{"compound": "silicon carbide", "space_group": "P3m1, trigonal", "system": "carbon-site vacancy (V_C), Wyckoff position 1c at (2/3, 1/3, 0.95), chemical potential limit giving the lowest defect formation energy", "method": "r2SCAN with HSE06 band edges", "formation energy with Fermi level at valence band top (charge +2) [eV]": 0.75, "formation energy with Fermi level at valence band top (charge +1) [eV]": 2.38, "formation energy with Fermi level at valence band top (charge 0) [eV]": 4.26, "formation energy with Fermi level at valence band top (charge -1) [eV]": 7.10, "formation energy with Fermi level at valence band top (charge -2) [eV]": 10.00}
{"compound": "YSbOSe2", "space_group": "P4/nmm", "method": "r2SCAN+rVV10", "exfoliation energy [meV/Å²]": 29.3, "exfoliation energy [meV/atom]": 46, "layer work function [eV]": 4.52, "layer thickness between outermost nuclei [Å]": 11.22, "layer strain when freed [%]": -0.2}
{"compound": "Sn₂RhCa", "space_group": "Cmcm, orthorhombic", "system": "(100) slab, outermost layer Sn2RhCa, subsurface Sn2RhCa", "method": "r²SCAN", "tensile surface stress averaged over directions [N/m]": 1.6}
{"compound": "Ba2Ge", "space_group": "Pnma", "system": "K on Ba's site, site 4c at 0.02 0.25 0.17, in the growth that favours it most", "method": "r2SCAN with HSE06 band edges", "formation energy with Fermi level at valence band top (charge 0) [eV]": 0.56, "formation energy with Fermi level at valence band top (charge -1) [eV]": 0.56}
{"compound": "rock-salt NaCl", "space_group": "Fm-3m", "system": "(110) surface, ending in half a plane of NaCl over NaCl", "method": "r²SCAN", "surface energy [J/m²]": 0.3, "measured": "NaCl (Fm-3m): surface energy = 0.3 J/m² (experimental)"}
{"compound": "β-silicon nitride", "system": "pair made of magnesium on the silicon site and phosphorus on the silicon site (Mg_Si–P_Si)", "method": "r²SCAN", "binding energy (positive if they attract) (Mg_Si(-1) + P_Si(+1) → Mg_Si–P_Si(0)) [eV]": 1.01, "binding energy (positive if they attract) (Mg_Si(-2) + P_Si(+1) → Mg_Si–P_Si(-1)) [eV]": 1.51, "binding energy (positive if they attract) (Mg_Si(-2) + P_Si(-1) → Mg_Si–P_Si(-3)) [eV]": -0.37}
{"compound": "zinc-blende gallium antimonide", "system": "Nᵢ migration, singly negative", "method": "HSE", "remark": "r2SCAN's barrier changed by -0.35 eV from the smaller supercell to the larger, so it may not be converged in the cell's size; The final single points moved r2SCAN's barrier by +0.31 eV, so it depends on the k-points, or on which electronic state a run finds", "migration barrier (in all three dimensions) [eV]": 1.27}
{"compound": "HfₓMo₁₋ₓO₂ (x = 0.875)", "space_group": "P2₁/c, monoclinic", "system": "randomly substituted solid solution", "method": "HSE", "calculated band gap [eV]": 3.1}
{"compound": "chalcopyrite In₀.₅Al₀.₅As", "system": "hydrogen interstitial defect (Hᵢ)", "method": "r2SCAN+rVV10 with HSE06 band edges", "transition level above valence band (+1/-1) [eV]": 0.94, "transition level below conduction band (+1/-1) [eV]": 0.70}
{"compound": "MoSi", "space_group": "P4/nmm, tetragonal", "system": "(110) slab, outermost layer MoSi, subsurface MoSi", "method": "r²SCAN", "outer atoms move out from slab middle (Mo) [Å]": -0.11, "outer atoms move out from slab middle (Si) [Å]": 0.05}
{"compound": "BaAgScSe3", "space_group": "P21/m", "system": "K on Ba's site, in the growth that favours it most", "method": "r2SCAN+rVV10 with HSE06 band edges", "formation energy with Fermi level at valence band top (charge 0) [eV]": 0.43, "formation energy with Fermi level at valence band top (charge -1) [eV]": 0.46}
{"compound": "BaSb₂B₄O₁₂", "space_group": "C2/c, monoclinic", "system": "neutral boron-site vacancy (V_B), 8f site at (0.12, 0.03, 0.89), B-rich conditions", "method": "r²SCAN", "formation energy [eV]": 9.1}